Calculated properties

| crystal | space group | case | theory | theoretical band gap [eV] |
|---|---|---|---|---|
| trigonal ScPd2Mg2 | P-3m1, No. 164 | at the lattice parameters of ScPd2In2 | HSE06 | 0.00 |